DFT results

r2SCAN+rVV10 gives SnCs3Ge2Br9 (space group P-3m1, no. 164) a band centre from the valence band top (filled shells, Ge 4s) of -7.79 eV, an electrons per atom (filled shells, Ge 4p) of 1.7, an electrons per atom (filled shells, Br 4p) of 5.5 and a band centre from the valence band top (filled shells, Br 4p) of -3.69 eV.
r2SCAN+rVV10 predicts that Rb3As2Cl9 (space group P-3m1, no. 164) has a band centre from the valence band top (filled shells, Cl 3p) of -2.64 eV.
r2SCAN+rVV10 gives indium sulfide bromide (space group P21/c, no. 14) a band centre from the valence band top (filled shells, Br 4p) of -1.95 eV.
r2SCAN+rVV10 predicts that SnCaBaSb2 (space group Cmc21, no. 36) has a band centre from the valence band top (filled shells, Sb 5s) of -8.61 eV, an electrons per atom (filled shells, Sb 5p) of 4.3 and a band centre from the valence band top (filled shells, Sb 5p) of -1.65 eV.